Simulation summary

[PBEsol] ordered TiPtGe₀.₄Si₀.₆ (space group Imm2): bulk modulus K = 174 GPa
[HSE06] LaCu₁₀In (space group Pmmm), substitutional Pd on the Cu site (Pd_Cu) (site 3 of 5), sublattice concentration 1/20 (remark: doubtful: it includes the strain energy of another functional's geometry): energy of substitution = -1.0 eV
[OFR2] Sr₂CaIr (space group Pnma), neutral Xe interstitial defect (Xeᵢ), supercell size: 32 atoms: mean density of states in a window of roughly ±0.4 eV centred on E_F = 0.558 states/eV per atom
[PET-OMAD-S+D3(BJ) (machine-learned potential)] ordered In₀.₃₇₅Ga₀.₆₂₅Se₀.₅S₀.₅ (space group P3m1), substitutional Bi on the Se site (Bi_Se) (site 4 of 4), sublattice concentration 1/12: energy of substitution = 2.0 eV